| Compound | Space group | Case | Method | Remark | (0/-) thermodynamic transition level above the valence band edge [eV] | (0/-) thermodynamic transition level below the conduction band edge [eV] |
|---|---|---|---|---|---|---|
| wurtzite OZn | P6₃mc | S_{O}–Cu_{Zn} pair | PBE0 | Cu_Zn–S_O can rearrange into a lower defect; at or just beyond a band edge in HSE06 | 2.98 | 0.23 |